Computed values

At the the RPA on formation and cohesion (on r²SCAN's orbitals) level, Hf2Pd3Zn [P-3m1, no. 164] shows a formation energy by the RPA of -0.65 eV per atom and a cohesive energy by the RPA of 4.74 eV per atom. According to HSE06 hybrid DFT, Ba4BiInO8 [Cmmm, no. 65] has a calculated band gap of 2.83 eV.